First-principles data

According to LAK, rhombohedral Al2GaInO6 in R3 (remark: doubtful) has a hole eff. mass (directional harmonic avg.) of 1.996 m_0.